Calculated properties

formula & symmetry & functional & result \\
\hline
trigonal NaLi2Br3 (sodium lithium bromide) & P-3m1 & PBEsol, at 300 K with vibrations & volume at 300 K with vibrations by PBEsol 22.88 Å³ per atom \\
Pt3SiH3 & P-3m1 & DFT-PBEsol & net moment 0.0 μB/atom \\
monoclinic SbTeI & C2/m & an independent-particle absorption spectrum (r²SCAN, shifted to HSE06's gap) & electronic permittivity by independent particles 12.11; theoretical height of the onset of absorption above the band gap 0.42 eV \\
cubic double perovskite TaAlSr2O6 & - & r²SCAN, of the electrons alone, at long wavelengths & refractive index 2.004; birefringence 0.000 \\